DFT results

We ran HSE06//r2SCAN+rVV10 on the removal of one surface atom as GeCl2(g) on germanium (100)-(2×1) whose dimers each hold one OH and one hydrogen, all OH on the same side of the row, after 2.3 OH per nm² are replaced by chlorine (1.28 nm^2 surface supercell) (remark: not checked against measurements; an upper bound) and found that its lowest-energy removal cost among the sites examined, any ligands taken off the surface is 3.46 eV.